First-principles data

Task: estimate the MACE-MPA-0 (machine-learned potential) result for GeSi2N4 (space group Cc) (-2% biaxial strain parallel to (001)).
Answer: energy relative to the unstrained cell 12.76 meV/atom and mean in-plane stress, positive in tension -10.09 GPa

Task: estimate the GGA-PBE result for Ga7AlAs8 (space group Cm) (-2% biaxial strain in the (100) plane) (remark: doubtful).
Answer: energy relative to the unstrained cell 9.283 meV/atom

Task: estimate the GGA-PBE result for InBi (space group F-43m) (-2.4% biaxial strain parallel to (110)).
Answer: energy relative to the unstrained cell 7.177 meV/atom and mean in-plane stress, positive in tension -1.252 GPa

Task: estimate the PET-OMAD-S (machine-learned potential) result for ordered Ga0.5Al0.5Bi (space group P3m1) (+1% biaxial strain parallel to (0001)).
Answer: energy relative to the unstrained cell 1.749 meV/atom and mean in-plane stress, positive in tension 0.848 GPa

Q: What does r²SCAN+D3(BJ) give for KLiTe (space group P4/nmm) (+1.5% biaxial strain parallel to (001))?
A: The energy relative to the unstrained cell is 1.598 meV/atom and the mean in-plane stress, positive in tension is 0.588 GPa.

Q: What does Buckingham (force field) give for TiO2-II (space group Pbcn) (+0.5% biaxial strain in the (010) plane)?
A: The energy relative to the unstrained cell is 0.597 meV/atom and the mean in-plane stress, positive in tension is 1.883 GPa.

Task: estimate the GGA-PBEsol result for ordered Ga0.5Al0.5As (space group P-4m2) (-1.5% biaxial strain parallel to (001)).
Answer: energy relative to the unstrained cell 3.792 meV/atom and mean in-plane stress, positive in tension -1.752 GPa

Task: estimate the PET-OMat-S (machine-learned potential) result for YSc2In2N5 (space group R3m) (+2.4% biaxial strain parallel to (0001)).
Answer: energy relative to the unstrained cell 16.78 meV/atom and mean in-plane stress, positive in tension 8.497 GPa

Q: What does PET-MAD-S 1.6 (machine-learned potential) give for Cs2SnBrI5 (space group I4mm) (+2.4% (001) biaxial strain, out-of-plane dimension fixed)?
A: The energy relative to the unstrained cell is 3.428 meV/atom and the mean in-plane stress, positive in tension is 0.509 GPa.

Task: estimate the PET-MAD-S 1.6 (machine-learned potential) result for CsPd2F5 (space group Imma) (+2.25% (001) biaxial strain, out-of-plane dimension fixed).
Answer: energy relative to the unstrained cell 5.433 meV/atom and mean in-plane stress, positive in tension 2.102 GPa

Q: What does r²SCAN give for In4GaPSb4 (space group Cm) (+2% biaxial strain parallel to (010))?
A: The energy relative to the unstrained cell is 7.257 meV/atom and the mean in-plane stress, positive in tension is 1.872 GPa.

Task: estimate the rigid-ion Morse (force field) result for ZrTiO4 (space group Pmma) (+1.5% uniaxial strain along [010], other dimensions held).
Answer: energy relative to the unstrained cell 3.761 meV/atom and uniaxial stress, positive in tension 6.030 GPa

Q: What does MACE-MPA-0+D3(BJ) (machine-learned potential) give for ordered AlP0.25Sb0.75 (space group Pmm2) (-1% biaxial strain parallel to (001))?
A: The energy relative to the unstrained cell is 1.335 meV/atom and the mean in-plane stress, positive in tension is -0.820 GPa.

Q: What does r²SCAN give for a 2D form of WSeTe (biaxially strained in plane by +1.2%)?
A: The energy relative to the unstrained cell is 3.997 meV/atom and the mean in-plane stress, positive in tension is 1.525 N/m.

Task: estimate the SevenNet-l3i5 (machine-learned potential) result for tetragonal BaTiO3 (uniaxial strain ε = -2% along [100]).
Answer: energy relative to the unstrained cell 3.027 meV/atom and uniaxial stress, positive in tension -3.542 GPa

Task: estimate the CHGNet 0.3.0 (machine-learned potential) result for LuNi2B2C (space group I4/mmm) (+1.5% biaxial strain parallel to (001)).
Answer: energy relative to the unstrained cell 2.539 meV/atom and mean in-plane stress, positive in tension 2.516 GPa

Task: estimate the PET-OMat-S+D3(BJ) (machine-learned potential) result for InGa3Al2N6 (space group Cm) (+2% (001) biaxial strain, out-of-plane dimension fixed).
Answer: energy relative to the unstrained cell 11.52 meV/atom and mean in-plane stress, positive in tension 7.457 GPa

Q: What does PBE+D3(BJ) give for zinc-blende ZnS (+3% (001) biaxial strain, out-of-plane dimension fixed)?
A: The energy relative to the unstrained cell is 14.24 meV/atom and the mean in-plane stress, positive in tension is 4.454 GPa.

Q: What does PET-MAD-S 1.6 (machine-learned potential) give for a sheet of HfZrO3Te (+2% uniaxial strain along a shortest lattice vector, other dimensions held)?
A: The energy relative to the unstrained cell is 3.297 meV/atom and the uniaxial stress, positive in tension is 2.460 N/m.

Task: estimate the MACE-MPA-0 (machine-learned potential) result for Mn2PtGa (space group Pmmm) (uniaxial strain ε = +2% along [010]).
Answer: energy relative to the unstrained cell 2.029 meV/atom and uniaxial stress, positive in tension 2.411 GPa

Task: estimate the r²SCAN result for ordered In0.6Al0.4As (space group R3m) (+2% biaxial strain parallel to (0001)).
Answer: energy relative to the unstrained cell 8.498 meV/atom and mean in-plane stress, positive in tension 2.540 GPa

Q: What does PET-OMat-S (machine-learned potential) give for ordered CdSe0.5Te0.5 (space group P3m1) (+3% biaxial strain parallel to (0001))?
A: The energy relative to the unstrained cell is 12.21 meV/atom and the mean in-plane stress, positive in tension is 1.915 GPa.

Task: estimate the GGA-PBEsol result for Li2Zn3Te4 (space group P-43m) (+1.6% (111) biaxial strain, out-of-plane dimension fixed).
Answer: energy relative to the unstrained cell 3.427 meV/atom and mean in-plane stress, positive in tension 1.321 GPa

Task: estimate the GGA-PBEsol result for a 2D form of BiInSb2Te6 (biaxially strained in plane by -1.2%).
Answer: energy relative to the unstrained cell 2.481 meV/atom and mean in-plane stress, positive in tension -0.927 N/m

Q: What does MACE-MPA-0 (machine-learned potential) give for CoAgAl2 (space group P4/mmm) (uniaxial strain ε = +1% along [001])?
A: The energy relative to the unstrained cell is 0.248 meV/atom and the uniaxial stress, positive in tension is 0.568 GPa.

Q: What does GGA-PBEsol give for GaAlN2 (space group P3m1) (+1% biaxial strain in the (0001) plane)?
A: The energy relative to the unstrained cell is 2.879 meV/atom and the mean in-plane stress, positive in tension is 4.296 GPa.

Q: What does rigid-ion Morse (force field) give for ZrSiO4 (space group I41/amd) (+1.5% (001) biaxial strain, out-of-plane dimension fixed)?
A: The energy relative to the unstrained cell is 9.289 meV/atom and the mean in-plane stress, positive in tension is 8.703 GPa.

Task: estimate the vdW-DF-cx result for CdZnSe2 (space group R3m) (+2% biaxial strain in the (0001) plane).
Answer: energy relative to the unstrained cell 5.942 meV/atom and mean in-plane stress, positive in tension 1.843 GPa

Task: estimate the PET-OMAD-S (machine-learned potential) result for ordered HgTe0.75Se0.25 (space group P-43m) (uniaxial strain ε = +0.8% along [110]).
Answer: energy relative to the unstrained cell 0.116 meV/atom and uniaxial stress, positive in tension 0.188 GPa

Q: What does SevenNet-l3i5 (machine-learned potential) give for ordered Ga0.75Al0.25N (space group Cm) (-2% biaxial strain parallel to (010))?
A: The energy relative to the unstrained cell is 9.969 meV/atom and the mean in-plane stress, positive in tension is -7.008 GPa.

Task: estimate the GGA-PBEsol result for alpha-Ga2O3 (-2.4% biaxial strain parallel to (0001)).
Answer: energy relative to the unstrained cell 16.80 meV/atom and mean in-plane stress, positive in tension -11.83 GPa

Q: What does Stillinger-Weber (force field) give for Cd2ZnSe3 (space group P3m1) (+1.5% biaxial strain parallel to (11-20))?
A: The energy relative to the unstrained cell is 3.947 meV/atom and the mean in-plane stress, positive in tension is 1.613 GPa.